DFT results

a-InGaZnO4 cooled at a rate of 270 × 10¹² K/s, O atom (bonded to 1 In and 2 Ga at 1.87 to 2.27 Å), defect-free quenched configuration #2 / LAK on r2SCAN geometries (remark: such values missed their lab check; a learned potential made the glass) / ¹⁷O quadrupolar coupling constant C_Q: 3.42 MHz